- CaRbCl₃ (No. 221): AFQMC cohesive energy 3.923 eV/atom
- Sr₂SiO₄ (No. 139): AFQMC cohesive energy 5.813 eV/atom
- SbS₂ (No. 12): AFQMC cohesive energy 3.178 eV/atom
- RbCsH₂Te₂ (No. 6): AFQMC cohesive energy 2.497 eV/atom
- AlRb₂H₅ (No. 123): AFQMC cohesive energy 2.423 eV/atom
- Mg₂BeO₃ (No. 44): AFQMC cohesive energy 5.349 eV/atom
- Ga₂BAlN₃P (No. 6): AFQMC cohesive energy 4.946 eV/atom
- AlKO₂ (No. 122): AFQMC cohesive energy 5.343 eV/atom
- ordered Ba₀.₅Sr₀.₅O₂ (No. 38): AFQMC cohesive energy 4.417 eV/atom
- B₃PN₂ (No. 63): AFQMC cohesive energy 5.857 eV/atom
- Li₃ClBr₂ (No. 44): AFQMC cohesive energy 3.411 eV/atom
- Al₄PN₃ (No. 221): AFQMC cohesive energy 4.631 eV/atom